{"formula": "orthorhombic CuInO", "sg": "Cmme", "case": "at 15 GPa", "xc": "PBE", "electronic DOS in a window of about ±0.4 eV centered on the Fermi energy [states/eV per atom]": 0.238}
{"formula": "Zr3Ti5Si8", "sg": "Pmm2", "case": "at 2 GPa", "xc": "r²SCAN", "electronic DOS in a window of about ±0.4 eV centered on the Fermi energy [states/eV per atom]": 0.516}
{"formula": "TiCo6Ge6", "sg": "P6/mmm", "xc": "PBEsol", "electronic DOS in a window of about ±0.4 eV centered on the Fermi energy [states/eV per atom]": 0.850, "maximum atom-resolved spin moment [μB]": 0.000}
{"formula": "cubic KMo2O4", "sg": "Fd-3m", "xc": "SCAN", "remark": "not the ground state; doubtful", "electronic DOS in a window of about ±0.4 eV centered on the Fermi energy [states/eV per atom]": 0.416, "DOS spin polarization near E_F [%]": 96.76}
{"formula": "orthorhombic MoS8VW2", "sg": "Pmm2", "xc": "PBE+D3(BJ)", "electronic DOS in a window of about ±0.4 eV centered on the Fermi energy [states/eV per atom]": 0.237}
{"formula": "monoclinic As5NiOs3Sb3", "sg": "Pm", "case": "(001) plane strained biaxially by -3%, remaining dimensions unchanged", "xc": "PBE", "electronic DOS in a window of about ±0.4 eV centered on the Fermi energy [states/eV per atom]": 0.255, "total energy per atom referenced to zero strain [meV atom⁻¹]": 35.48, "average in-plane stress (tensile positive) [GPa]": -10.76}
{"formula": "TaNbN2", "sg": "P-6", "xc": "RPBE", "electronic DOS in a window of about ±0.4 eV centered on the Fermi energy [states/eV per atom]": 0.135}
{"formula": "TaMo3As4", "sg": "Cmc21", "case": "+2.25% shear strain between [001] and [010]", "xc": "r²SCAN", "electronic DOS in a window of about ±0.4 eV centered on the Fermi energy [states/eV per atom]": 0.539, "total energy per atom referenced to zero strain [meV atom⁻¹]": 3.341, "tangential stress [GPa]": 2.848}
{"formula": "TaW2MoS8", "sg": "P3m1", "case": "-1.5% uniaxial strain along [1-100]", "xc": "LDA", "electronic DOS in a window of about ±0.4 eV centered on the Fermi energy [states/eV per atom]": 0.166}
{"formula": "trigonal As3In4N8Y", "sg": "P3m1", "case": "at the lattice parameters of In4YSc3N8", "xc": "PBEsol", "electronic DOS in a window of about ±0.4 eV centered on the Fermi energy [states/eV per atom]": 0.124}
{"formula": "cubic CuFeNi4S8", "sg": "F-43m", "case": "ε_[111] = -1%, uniaxial", "xc": "PBEsol", "electronic DOS in a window of about ±0.4 eV centered on the Fermi energy [states/eV per atom]": 0.577, "total energy per atom referenced to zero strain [meV atom⁻¹]": 0.556, "longitudinal stress in uniaxial tension (+) or compression (−) [GPa]": -1.177}
{"formula": "Co2Ni3Si10", "sg": "C2/m", "case": "+2% biaxial strain in the (001) plane, other dimensions held", "xc": "LDA", "electronic DOS in a window of about ±0.4 eV centered on the Fermi energy [states/eV per atom]": 0.214}
{"formula": "NbMo3Se8", "sg": "Pmm2", "case": "+3% uniaxial strain along [001]", "xc": "r²SCAN+D3(BJ)", "remark": "doubtful", "electronic DOS in a window of about ±0.4 eV centered on the Fermi energy [states/eV per atom]": 0.252}
{"formula": "skutterudite LaP12Ru4", "xc": "r²SCAN", "electronic DOS in a window of about ±0.4 eV centered on the Fermi energy [states/eV per atom]": 0.174}
{"formula": "Hf2TiMoSi2", "sg": "P21/m", "xc": "PBE", "electronic DOS in a window of about ±0.4 eV centered on the Fermi energy [states/eV per atom]": 0.582, "DOS spin polarization near E_F [%]": -11.37, "maximum atom-resolved spin moment [μB]": 0.322}
{"formula": "trigonal Al3AsB2N6", "sg": "P3m1", "case": "at 6 GPa", "xc": "LDA", "remark": "doubtful", "electronic DOS in a window of about ±0.4 eV centered on the Fermi energy [states/eV per atom]": 0.207}
{"formula": "Hf2Pt2SSe7", "sg": "P3m1", "case": "+0.75% biaxial strain in the (0001) plane", "xc": "PBE+D3(BJ)", "electronic DOS in a window of about ±0.4 eV centered on the Fermi energy [states/eV per atom]": 0.153, "total energy per atom referenced to zero strain [meV atom⁻¹]": 1.190, "average in-plane stress (tensile positive) [GPa]": 1.179}
{"formula": "hexagonal Mo3ReS8", "sg": "P-6m2", "case": "at 1 GPa", "xc": "LDA", "electronic DOS in a window of about ±0.4 eV centered on the Fermi energy [states/eV per atom]": 0.248}
{"formula": "monoclinic H6Hf2Ti3Zr", "sg": "Pm", "xc": "LDA (VWN)", "electronic DOS in a window of about ±0.4 eV centered on the Fermi energy [states/eV per atom]": 0.622}
{"formula": "orthorhombic O4TiV", "sg": "Pnc2", "xc": "PBEsol", "electronic DOS in a window of about ±0.4 eV centered on the Fermi energy [states/eV per atom]": 0.420, "DOS spin polarization near E_F [%]": 91.41, "maximum atom-resolved spin moment [μB]": 0.937}
{"formula": "trigonal Hf2Mo3N6W", "sg": "P3m1", "case": "at 6 GPa", "xc": "WC", "electronic DOS in a window of about ±0.4 eV centered on the Fermi energy [states/eV per atom]": 0.393}
{"formula": "orthorhombic O8Ru3Ti", "sg": "Immm", "case": "+0.8% (001) biaxial strain", "xc": "PBE+D2", "electronic DOS in a window of about ±0.4 eV centered on the Fermi energy [states/eV per atom]": 0.679}
{"formula": "BaFe2Al9", "sg": "P6/mmm", "xc": "PBE", "remark": "doubtful", "electronic DOS in a window of about ±0.4 eV centered on the Fermi energy [states/eV per atom]": 0.530}
{"formula": "trigonal AsSb6SiZr10", "sg": "P-31m", "case": "ε_[0001] = +2%, uniaxial", "xc": "LDA", "electronic DOS in a window of about ±0.4 eV centered on the Fermi energy [states/eV per atom]": 0.506, "total energy per atom referenced to zero strain [meV atom⁻¹]": 4.310, "longitudinal stress in uniaxial tension (+) or compression (−) [GPa]": 3.253}
{"formula": "Sn4STe7", "sg": "P3m1", "case": "on the lattice of Mo4STe7", "xc": "rev-vdW-DF2", "electronic DOS in a window of about ±0.4 eV centered on the Fermi energy [states/eV per atom]": 0.645}
{"formula": "trigonal NbS7SeW3", "sg": "P3m1", "case": "ε_[11-20] = +0.8%, uniaxial", "xc": "r²SCAN+D3(BJ)", "electronic DOS in a window of about ±0.4 eV centered on the Fermi energy [states/eV per atom]": 0.200, "total energy per atom referenced to zero strain [meV atom⁻¹]": 0.684, "longitudinal stress in uniaxial tension (+) or compression (−) [GPa]": 1.622}
{"formula": "orthorhombic B7GaN4Sb4", "sg": "Pmm2", "xc": "rev-vdW-DF2", "electronic DOS in a window of about ±0.4 eV centered on the Fermi energy [states/eV per atom]": 0.282}
{"formula": "Sn11Si", "sg": "Cm", "xc": "PBEsol", "electronic DOS in a window of about ±0.4 eV centered on the Fermi energy [states/eV per atom]": 0.104}
{"formula": "monoclinic MoN3Nb2", "sg": "C2/m", "xc": "PBEsol", "electronic DOS in a window of about ±0.4 eV centered on the Fermi energy [states/eV per atom]": 0.448}
{"formula": "orthorhombic ordered Ni2Ge0.25Si0.75", "sg": "Imm2", "case": "at 8 GPa", "xc": "r²SCAN+rVV10", "electronic DOS in a window of about ±0.4 eV centered on the Fermi energy [states/eV per atom]": 0.469}
{"formula": "trigonal ordered SnS1.25Se0.75", "sg": "P3m1", "xc": "PBE+D3(BJ)", "electronic DOS in a window of about ±0.4 eV centered on the Fermi energy [states/eV per atom]": 0.394}
{"formula": "orthorhombic AlCu9IrPt", "sg": "Imm2", "case": "(001) plane strained biaxially by -4.5%, remaining dimensions unchanged", "xc": "LDA", "electronic DOS in a window of about ±0.4 eV centered on the Fermi energy [states/eV per atom]": 0.355, "total energy per atom referenced to zero strain [meV atom⁻¹]": 73.42, "average in-plane stress (tensile positive) [GPa]": -24.43}